Simulation summary

* CuSi23O48 (space group P1): r²SCAN0 theoretical Eg 3.2 eV
* Sr2Pb (space group Pnma), elements: metals: r2SCAN (remark: another defect is cheaper) ΔE for the lowest-energy site swap of two unlike atoms 3.89 eV
* 2H-LiTaS2, (0001)-oriented surface: r2SCAN γ_surf 0.7 J/m²
* Mn2Ni (space group I4/mmm): r2SCAN mean E_vac for a set of vacancies 1.29 eV
* SrMg3Zn12Se16 (space group I-4m2): r²SCANh net spin moment 0.0 μB/atom
* La5Pb2Sn2 (space group Cmce), (001) surface: r²SCAN+rVV10 γ_surf 1.0 J/m²
* Gd2NiO4 (space group I4/mmm): r²SCAN+U+rVV10 average volume per atom 12 Å³ per atom
* stannite CuZn2InSe4, (101)-oriented surface: r2SCAN γ_surf 0.5 J/m²
* LiGaSe2 (space group I-42d), (102) surface: r²SCAN+rVV10 γ_surf 0.6 J/m²
* Zr2Co17 (space group P63/mmc): r2SCAN mean E_vac for a set of vacancies 1.61 eV
* RbTaB2O6 (space group Pmn21): r2SCAN ρ_calc 4.56 g cm⁻³, ΔE vs. competing phases -8 meV atom⁻¹, cohesive energy 6.59 eV/atom
* TbFe4Al8 (space group I4/mmm), (100)-oriented surface: RPBE ΔE_H (RPBE) -0.56 eV, ΔE_N (RPBE) -1.31 eV, ΔE_H* − ΔE_N* (RPBE) 0.75 eV